DFT results

When a neutral Pd vacancy defect (next to 2 As) in triclinic PtPd$_8$As$_2$ (P-1, no. 2) (cell size N$_{atoms}$ = 33) is calculated with SOGGA, the density of states within about 0.4 eV of the Fermi energy is 0.737 states/eV per atom.
We ran PBEsol on cubic Fr$_2$TaCl$_6$ (Fm-3m, no. 225) and found that its mean atomic volume is 31.1 Å³/atom.
When the (010) surface of Ga2SSe2 (Cm) (5.6 Å film) is calculated with optPBE-vdW, the electron affinity χ is 4.30 eV.
When Ta-site Li in M-type gadolinium tantalate (C2/c, no. 15) (1 of 4 replaced) is calculated with r2SCAN, the computed maximum bandgap in the neighbourhood of the Fermi energy is 3.000 eV and the computed gap between the highest occupied and lowest unoccupied levels is 0.956 eV.
When orthorhombic MgZr$_2$N$_3$ (Pnma, no. 62) is calculated with r2SCAN+SOC, the density of states within about 0.4 eV of the Fermi energy is 0.164 states/eV per atom.
When a film with its surfaces parallel to the (11-20) planes of MgSc$_2$Au$_4$In (~12 Å slab cut parallel to {110} of the cubic parent structure, with Sn occupying the outermost In sites) is calculated with HSEsol, the computed band-gap energy is 0.00 eV.
When the (110) face of tetragonal Ag$_3$Cu$_2$ (I4/mmm, no. 139) (slab thickness = 5.9 Å) is calculated with PBEsol, the work function φ is 4.53 eV.
We ran PET-OMat-S (machine-learned potential) on tetragonal Ag$_2$ZnIn (I4/mmm, no. 139) and found that its mean atomic volume is 18.6 Å³/atom.
When the (10-10) face of hexagonal CrRh$_5$ (P-62m, no. 189) (slab thickness = 4.0 Å) is calculated with r2SCAN, the density of states within about 0.2 eV of the Fermi energy is 1.413 states/eV per atom, the spin polarisation near the Fermi level is 20.28 % and the max. atomic spin moment m$_s$ is 2.884 μB.
We ran r2SCAN on Y2Cu3Ga2 (C2/m) and found that its formation enthalpy is -0.46 eV per atom.
When the (110) surface of ZrW2MoN2 (P4mm) (6.4 Å film) is calculated with r2SCAN, the surface energy σ is 1.99 J/m2.
When Ti-site Hf in rhombohedral TiW$_6$ (R-3m, no. 166) (1 of 4 replaced) is calculated with r2SCAN, the lattice parameter a is 4.484 Å, the unit-cell parameter c is 19.26 Å, the mean dopant–neighbour distance over the 8 closest atoms is 2.788 Å and the change in average atomic volume is 0.964 %.